Simulation summary

SevenNet-l3i5+D3(BJ) (machine-learned potential) run on Hf2TeSeS8 (space group P-1) finished: bulk elastic modulus = 44 GPa
DFT-PBEsol run on F₆GaInKNa (space group F4̄3m, cubic) finished: bulk elastic modulus = 48 GPa
SG4 run on CaO₃SSr₃ (space group Pm3̄m, cubic) finished: bulk elastic modulus = 74 GPa
DFT-PBEsol run on lanthanum yttriate (space group P2₁/m, monoclinic) finished: bulk elastic modulus = 129 GPa
DFT-PBEsol run on V2MoP3 (space group R32) finished: bulk elastic modulus = 204 GPa
DFT-PBEsol run on Ag₂S₃Si (space group Cc, monoclinic) finished: bulk elastic modulus = 64 GPa
DFT-r2SCAN run on trizirconium tetranitride (space group C2/m, monoclinic) finished: bulk elastic modulus = 194 GPa; vs observed: Zr3N4 (cubic (c-Zr3N4), I-43d): bulk modulus 219 GPa
DFT-PBEsol run on O₂SScY (space group P4mm, tetragonal) finished: bulk elastic modulus = 106 GPa
SevenNet-0 (machine-learned potential) run on Cu₂HfPt (space group P4/mmm, tetragonal) finished: bulk elastic modulus = 152 GPa
DFT-PBEsol run on stannite copper cadmium germanium selenide (space group I4̄2m, tetragonal) finished: bulk elastic modulus = 66 GPa
vdW-DF3-opt2 run on B₂NP (space group P4̄m2, tetragonal) finished: bulk elastic modulus = 230 GPa
DFT-r2SCAN run on BaNa2HfSe3S (space group Cm) finished: bulk elastic modulus = 24 GPa
DFT-PBEsol run on Al₃Au₄Ti (space group P4/mmm, tetragonal) finished: bulk elastic modulus = 148 GPa
DFT-PBEsol run on Cu2GaAlSe4 (space group I-42m) finished: bulk elastic modulus = 73 GPa
DFT-PBEsol run on ClNaSSr (space group R3m, rhombohedral) finished: bulk elastic modulus = 28 GPa
PET-OMat-S (machine-learned potential) run on AgAsMgO₄ (space group Cmcm, orthorhombic) finished: bulk elastic modulus = 94 GPa
DFT-PBEsol run on LaNaTe₂ (space group P3̄m1, trigonal) finished: bulk elastic modulus = 27 GPa
PET-MAD-S 1.6 (machine-learned potential) run on TaRuAl (space group I4mm) finished: bulk elastic modulus = 176 GPa
HSE06+D3(BJ) run on As₅P₃ (space group P3m1, trigonal) finished: bulk elastic modulus = 34 GPa
PET-OMat-S (machine-learned potential) run on H₆IrPbRb (space group P3m1, trigonal) finished: bulk elastic modulus = 23 GPa
DFT-HSE06 run on Ge₂Ru (space group C2/m, monoclinic) finished: bulk elastic modulus = 171 GPa
PET-OMAD-S (machine-learned potential) run on GaY (space group Cmcm, orthorhombic) finished: bulk elastic modulus = 64 GPa
DFT-HSE06 run on RhV (space group P2/m, monoclinic) finished: bulk elastic modulus = 262 GPa
SevenNet-0 (machine-learned potential) run on YCoNiB2 (space group I-4m2) finished: bulk elastic modulus = 143 GPa
MACE-MPA-0 (machine-learned potential) run on CdZn2STe2 (space group I-4m2) finished: bulk elastic modulus = 45 GPa
DFT-PBEsol run on CN₃Nb₄ (space group Amm2, orthorhombic) finished: bulk elastic modulus = 324 GPa
PET-MAD-S 1.6 (machine-learned potential) run on AlGeO₃ (space group P3̄1m, trigonal) finished: bulk elastic modulus = 134 GPa
N12 run on CdCu₂S₄Ti (space group I4̄2m, tetragonal) finished: bulk elastic modulus = 77 GPa
DFT-PBEsol run on Li₂SSe₂TeTl₂ (space group P1, triclinic) finished: bulk elastic modulus = 30 GPa
DFT-PBEsol run on NiGe2 (space group Pnnm) finished: bulk elastic modulus = 124 GPa
DFT-PBEsol run on CNNbTi (space group P2₁/m, monoclinic) finished: bulk elastic modulus = 299 GPa
DFT-PBEsol run on kesterite Ag₂SnTe₄Zn finished: bulk elastic modulus = 47 GPa